{"compound": "an isolated pair of neutral B and V atoms", "system": "lowest electronic state found, relative to the separate atoms", "method": "scalar-relativistic ωB97M-V", "remark": "not checked against measurements", "interaction energy (0.35 Å apart) [eV]": 733.6, "interaction energy (0.4 Å apart) [eV]": 525.6, "interaction energy (0.45 Å apart) [eV]": 389.3, "interaction energy (0.5 Å apart) [eV]": 294.4, "interaction energy (0.6 Å apart) [eV]": 169.6, "interaction energy (0.7 Å apart) [eV]": 95.66}
{"compound": "single gas-phase pair of neutral Ar and Co atoms", "system": "most stable electronic state found, E = 0 for the dissociated atoms", "method": "scalar-relativistic Hartree-Fock", "remark": "not checked against measurements", "interaction energy (1.1 Å apart) [eV]": 49.61, "interaction energy (1.2 Å apart) [eV]": 34.63, "interaction energy (1.3 Å apart) [eV]": 24.62, "interaction energy (1.4 Å apart) [eV]": 17.46, "interaction energy (1.5 Å apart) [eV]": 12.41, "interaction energy (1.6 Å apart) [eV]": 9.025}
{"compound": "single gas-phase pair of neutral K and Co atoms", "system": "most stable electronic state found, E = 0 for the dissociated atoms", "method": "scalar-relativistic Hartree-Fock", "remark": "not checked against measurements", "interaction energy (0.5 Å apart) [eV]": 986.8, "interaction energy (0.6 Å apart) [eV]": 536.5, "interaction energy (0.7 Å apart) [eV]": 294.0, "interaction energy (0.8 Å apart) [eV]": 171.8, "interaction energy (0.9 Å apart) [eV]": 107.2, "interaction energy (1 Å apart) [eV]": 70.56}
{"compound": "single gas-phase pair of neutral Mg and Co atoms", "system": "most stable electronic state found, E = 0 for the dissociated atoms", "method": "scalar-relativistic MP2", "remark": "not checked against measurements", "interaction energy (0.45 Å apart) [eV]": 876.1, "interaction energy (0.5 Å apart) [eV]": 642.1, "interaction energy (0.6 Å apart) [eV]": 368.6, "interaction energy (0.7 Å apart) [eV]": 226.5, "interaction energy (0.8 Å apart) [eV]": 140.4, "interaction energy (0.9 Å apart) [eV]": 85.34}
{"compound": "single gas-phase pair of neutral Cl and La atoms", "system": "most stable electronic state found, E = 0 for the dissociated atoms", "method": "scalar-relativistic Hartree-Fock", "remark": "not checked against measurements", "interaction energy (0.25 Å apart) [eV]": 9865.1, "interaction energy (0.3 Å apart) [eV]": 6459.3, "interaction energy (0.35 Å apart) [eV]": 4347.8, "interaction energy (0.4 Å apart) [eV]": 3054.5, "interaction energy (0.45 Å apart) [eV]": 2223.4, "interaction energy (0.5 Å apart) [eV]": 1663.5}
{"compound": "single gas-phase pair of neutral Ca and W atoms", "system": "most stable electronic state found, E = 0 for the dissociated atoms", "method": "scalar-relativistic PBE0", "remark": "not checked against measurements; lacks spin-orbit coupling, which matters here", "interaction energy (1 Å apart) [eV]": 140.6, "interaction energy (1.1 Å apart) [eV]": 89.80, "interaction energy (1.2 Å apart) [eV]": 58.47, "interaction energy (1.3 Å apart) [eV]": 38.00, "interaction energy (1.4 Å apart) [eV]": 24.21, "interaction energy (1.5 Å apart) [eV]": 15.26}
{"compound": "single gas-phase pair of neutral La and Tl atoms", "system": "most stable electronic state found, E = 0 for the dissociated atoms", "method": "scalar-relativistic LDA", "remark": "not checked against measurements; lacks spin-orbit coupling, which matters here", "interaction energy (1.2 Å apart) [eV]": 151.7, "interaction energy (1.3 Å apart) [eV]": 101.2, "interaction energy (1.4 Å apart) [eV]": 68.54, "interaction energy (1.5 Å apart) [eV]": 46.87, "interaction energy (1.6 Å apart) [eV]": 32.08, "interaction energy (1.8 Å apart) [eV]": 14.49}
{"compound": "an isolated pair of neutral Ba and Lu atoms", "system": "lowest electronic state found, relative to the separate atoms", "method": "scalar-relativistic r2SCAN", "remark": "not checked against measurements", "interaction energy (1.5 Å apart) [eV]": 40.93, "interaction energy (1.6 Å apart) [eV]": 28.11, "interaction energy (1.8 Å apart) [eV]": 13.15, "interaction energy (2 Å apart) [eV]": 6.006, "interaction energy (2.2 Å apart) [eV]": 2.517, "interaction energy (2.4 Å apart) [eV]": 0.654}
{"compound": "single gas-phase pair of neutral H and B atoms", "system": "most stable electronic state found, E = 0 for the dissociated atoms", "method": "scalar-relativistic Hartree-Fock", "remark": "not checked against measurements", "interaction energy (0.25 Å apart) [eV]": 113.8, "interaction energy (0.3 Å apart) [eV]": 81.92, "interaction energy (0.35 Å apart) [eV]": 59.92, "interaction energy (0.4 Å apart) [eV]": 44.09, "interaction energy (0.45 Å apart) [eV]": 32.42, "interaction energy (0.5 Å apart) [eV]": 23.69}
{"compound": "an isolated pair of neutral Ru and Cs atoms", "system": "lowest electronic state found, relative to the separate atoms", "method": "scalar-relativistic MP2", "remark": "not checked against measurements", "interaction energy (1.4 Å apart) [eV]": 45.48, "interaction energy (1.5 Å apart) [eV]": 28.57, "interaction energy (1.6 Å apart) [eV]": 17.19, "interaction energy (1.8 Å apart) [eV]": 4.940, "interaction energy (2 Å apart) [eV]": 0.531, "interaction energy (2.2 Å apart) [eV]": -1.386}
{"compound": "single gas-phase pair of neutral C and I atoms", "system": "most stable electronic state found, E = 0 for the dissociated atoms", "method": "scalar-relativistic MP2", "remark": "not checked against measurements", "interaction energy (1.1 Å apart) [eV]": 40.84, "interaction energy (1.2 Å apart) [eV]": 24.49, "interaction energy (1.3 Å apart) [eV]": 13.76, "interaction energy (1.4 Å apart) [eV]": 6.878, "interaction energy (1.5 Å apart) [eV]": 2.563, "interaction energy (1.6 Å apart) [eV]": -0.064}
{"compound": "single gas-phase pair of neutral La and Ta atoms", "system": "most stable electronic state found, E = 0 for the dissociated atoms", "method": "scalar-relativistic MP2", "remark": "not checked against measurements", "interaction energy (0.4 Å apart) [eV]": 8666.6, "interaction energy (0.7 Å apart) [eV]": 1337.0, "interaction energy (0.8 Å apart) [eV]": 787.6, "interaction energy (0.9 Å apart) [eV]": 483.1, "interaction energy (1 Å apart) [eV]": 302.9}
{"compound": "single gas-phase pair of neutral F and Hf atoms", "system": "most stable electronic state found, E = 0 for the dissociated atoms", "method": "scalar-relativistic Hartree-Fock", "remark": "not checked against measurements; lacks spin-orbit coupling, which matters here", "interaction energy (1.4 Å apart) [eV]": 2.756, "interaction energy (1.5 Å apart) [eV]": -1.032, "interaction energy (1.6 Å apart) [eV]": -3.254}
{"compound": "single gas-phase pair of neutral Co and Rh atoms", "system": "most stable electronic state found, E = 0 for the dissociated atoms", "method": "scalar-relativistic CCSD(T)", "remark": "not checked against measurements", "interaction energy (0.7 Å apart) [eV]": 548.0, "interaction energy (0.8 Å apart) [eV]": 310.5, "interaction energy (0.9 Å apart) [eV]": 182.9, "interaction energy (1 Å apart) [eV]": 109.9, "interaction energy (1.1 Å apart) [eV]": 66.35, "interaction energy (1.2 Å apart) [eV]": 39.73}
{"compound": "an isolated pair of neutral Nb and Bi atoms", "system": "lowest electronic state found, relative to the separate atoms", "method": "scalar-relativistic CCSD(T)", "remark": "not checked against measurements; lacks spin-orbit coupling, which matters here", "interaction energy (2 Å apart) [eV]": 2.991, "interaction energy (2.2 Å apart) [eV]": -0.692, "interaction energy (2.4 Å apart) [eV]": -2.010}
{"compound": "an isolated pair of neutral H and Li atoms", "system": "lowest electronic state found, relative to the separate atoms", "method": "scalar-relativistic CCSD(T)", "remark": "not checked against measurements; less sure, as one determinant describes the pair poorly", "interaction energy (0.25 Å apart) [eV]": 64.61, "interaction energy (0.3 Å apart) [eV]": 47.44, "interaction energy (0.35 Å apart) [eV]": 36.49, "interaction energy (0.4 Å apart) [eV]": 28.88, "interaction energy (0.45 Å apart) [eV]": 23.14}
{"compound": "single gas-phase pair of neutral Cl and Ar atoms", "system": "most stable electronic state found, E = 0 for the dissociated atoms", "method": "scalar-relativistic ωB97M-V", "remark": "not checked against measurements", "interaction energy (1.6 Å apart) [eV]": 9.440, "interaction energy (1.8 Å apart) [eV]": 4.670, "interaction energy (2 Å apart) [eV]": 2.215, "interaction energy (2.2 Å apart) [eV]": 1.001, "interaction energy (2.4 Å apart) [eV]": 0.424, "interaction energy (2.6 Å apart) [eV]": 0.158}
{"compound": "an isolated pair of neutral Zr and Sb atoms", "system": "lowest electronic state found, relative to the separate atoms", "method": "scalar-relativistic Hartree-Fock", "remark": "not checked against measurements", "interaction energy (1.4 Å apart) [eV]": 54.95, "interaction energy (1.5 Å apart) [eV]": 38.19, "interaction energy (1.6 Å apart) [eV]": 26.57, "interaction energy (1.8 Å apart) [eV]": 12.25, "interaction energy (2 Å apart) [eV]": 5.299, "interaction energy (2.2 Å apart) [eV]": 2.028}
{"compound": "single gas-phase pair of neutral Mo and La atoms", "system": "most stable electronic state found, E = 0 for the dissociated atoms", "method": "scalar-relativistic r2SCAN", "remark": "not checked against measurements; r2SCAN's free La atom has a configuration that isn't the lowest in CCSD(T)", "interaction energy (1.1 Å apart) [eV]": 162.8, "interaction energy (1.2 Å apart) [eV]": 103.2, "interaction energy (1.3 Å apart) [eV]": 64.72, "interaction energy (1.4 Å apart) [eV]": 39.24, "interaction energy (1.5 Å apart) [eV]": 22.94, "interaction energy (1.6 Å apart) [eV]": 12.54}
{"compound": "single gas-phase pair of neutral Br and Mo atoms", "system": "most stable electronic state found, E = 0 for the dissociated atoms", "method": "scalar-relativistic LDA", "remark": "not checked against measurements", "interaction energy (0.7 Å apart) [eV]": 696.4, "interaction energy (0.8 Å apart) [eV]": 432.8, "interaction energy (0.9 Å apart) [eV]": 276.7, "interaction energy (1 Å apart) [eV]": 178.0, "interaction energy (1.1 Å apart) [eV]": 114.5, "interaction energy (1.2 Å apart) [eV]": 73.73}
{"compound": "single gas-phase pair of neutral Be and Se atoms", "system": "most stable electronic state found, E = 0 for the dissociated atoms", "method": "scalar-relativistic ωB97M-V", "remark": "not checked against measurements", "interaction energy (0.1 Å apart) [eV]": 9497.6, "interaction energy (0.125 Å apart) [eV]": 6586.4, "interaction energy (0.15 Å apart) [eV]": 4763.1, "interaction energy (0.2 Å apart) [eV]": 2712.1, "interaction energy (0.25 Å apart) [eV]": 1694.0, "interaction energy (0.3 Å apart) [eV]": 1142.0}
{"compound": "single gas-phase pair of neutral Co and Ge atoms", "system": "most stable electronic state found, E = 0 for the dissociated atoms", "method": "scalar-relativistic r2SCAN", "remark": "not checked against measurements", "interaction energy (0.6 Å apart) [eV]": 741.1, "interaction energy (0.7 Å apart) [eV]": 437.9, "interaction energy (0.8 Å apart) [eV]": 262.2}
{"compound": "single gas-phase pair of neutral Os and Pt atoms", "system": "most stable electronic state found, E = 0 for the dissociated atoms", "method": "scalar-relativistic ωB97M-V", "remark": "not checked against measurements", "interaction energy (0.45 Å apart) [eV]": 7773.5, "interaction energy (0.5 Å apart) [eV]": 5430.4, "interaction energy (0.6 Å apart) [eV]": 2768.1, "interaction energy (0.7 Å apart) [eV]": 1525.0, "interaction energy (0.8 Å apart) [eV]": 875.5, "interaction energy (0.9 Å apart) [eV]": 516.4}
{"compound": "single gas-phase pair of neutral Na and P atoms", "system": "most stable electronic state found, E = 0 for the dissociated atoms", "method": "scalar-relativistic CCSD(T)", "remark": "not checked against measurements", "interaction energy (0.35 Å apart) [eV]": 1089.9, "interaction energy (0.4 Å apart) [eV]": 795.1, "interaction energy (0.45 Å apart) [eV]": 605.3, "interaction energy (0.5 Å apart) [eV]": 476.9, "interaction energy (0.6 Å apart) [eV]": 278.8, "interaction energy (0.7 Å apart) [eV]": 161.0}
{"compound": "single gas-phase pair of neutral Na and Pb atoms", "system": "most stable electronic state found, E = 0 for the dissociated atoms", "method": "scalar-relativistic LDA", "remark": "not checked against measurements", "interaction energy (0.25 Å apart) [eV]": 8594.0, "interaction energy (0.3 Å apart) [eV]": 5526.8, "interaction energy (0.35 Å apart) [eV]": 3734.8, "interaction energy (0.4 Å apart) [eV]": 2619.4, "interaction energy (0.45 Å apart) [eV]": 1879.4, "interaction energy (0.5 Å apart) [eV]": 1370.0}
{"compound": "single gas-phase pair of neutral Kr and Cd atoms", "system": "most stable electronic state found, E = 0 for the dissociated atoms", "method": "scalar-relativistic MP2", "remark": "not checked against measurements", "interaction energy (1 Å apart) [eV]": 204.0, "interaction energy (1.1 Å apart) [eV]": 131.3, "interaction energy (1.2 Å apart) [eV]": 86.85, "interaction energy (1.3 Å apart) [eV]": 58.71, "interaction energy (1.4 Å apart) [eV]": 40.26, "interaction energy (1.5 Å apart) [eV]": 27.90}
{"compound": "single gas-phase pair of neutral Be and Os atoms", "system": "most stable electronic state found, E = 0 for the dissociated atoms", "method": "scalar-relativistic CCSD(T)", "remark": "not checked against measurements", "interaction energy (0.45 Å apart) [eV]": 660.9, "interaction energy (0.5 Å apart) [eV]": 481.5, "interaction energy (0.6 Å apart) [eV]": 270.1}
{"compound": "single gas-phase pair of neutral Ca and Kr atoms", "system": "most stable electronic state found, E = 0 for the dissociated atoms", "method": "scalar-relativistic Hartree-Fock", "remark": "not checked against measurements", "interaction energy (3.25 Å apart) [eV]": 0.401, "interaction energy (3.5 Å apart) [eV]": 0.278, "interaction energy (3.75 Å apart) [eV]": 0.190, "interaction energy (4 Å apart) [eV]": 0.127}
{"compound": "single gas-phase pair of neutral H and Rb atoms", "system": "most stable electronic state found, E = 0 for the dissociated atoms", "method": "scalar-relativistic CCSD(T)", "remark": "not checked against measurements", "interaction energy (0.6 Å apart) [eV]": 62.74, "interaction energy (0.8 Å apart) [eV]": 25.82, "interaction energy (0.9 Å apart) [eV]": 17.44, "interaction energy (1 Å apart) [eV]": 12.11, "interaction energy (1.1 Å apart) [eV]": 8.393, "interaction energy (1.2 Å apart) [eV]": 5.772}
{"compound": "an isolated pair of neutral Be and K atoms", "system": "lowest electronic state found, relative to the separate atoms", "method": "scalar-relativistic CCSD(T)", "remark": "not checked against measurements", "interaction energy (1.3 Å apart) [eV]": 11.03, "interaction energy (1.4 Å apart) [eV]": 8.403, "interaction energy (1.5 Å apart) [eV]": 6.619, "interaction energy (1.6 Å apart) [eV]": 5.331, "interaction energy (1.8 Å apart) [eV]": 3.544, "interaction energy (2 Å apart) [eV]": 2.312}
{"compound": "single gas-phase pair of neutral Y and Lu atoms", "system": "most stable electronic state found, E = 0 for the dissociated atoms", "method": "scalar-relativistic ωB97M-V", "remark": "not checked against measurements", "interaction energy (0.8 Å apart) [eV]": 566.8, "interaction energy (0.9 Å apart) [eV]": 349.5, "interaction energy (1 Å apart) [eV]": 219.3, "interaction energy (1.1 Å apart) [eV]": 139.9, "interaction energy (1.2 Å apart) [eV]": 91.38, "interaction energy (1.3 Å apart) [eV]": 60.06}
{"compound": "single gas-phase pair of neutral As and Tl atoms", "system": "most stable electronic state found, E = 0 for the dissociated atoms", "method": "scalar-relativistic PBE0", "remark": "not checked against measurements", "interaction energy (0.35 Å apart) [eV]": 9193.2, "interaction energy (0.4 Å apart) [eV]": 6342.3, "interaction energy (0.45 Å apart) [eV]": 4483.4, "interaction energy (0.5 Å apart) [eV]": 3197.5, "interaction energy (0.6 Å apart) [eV]": 1695.8, "interaction energy (0.7 Å apart) [eV]": 972.9}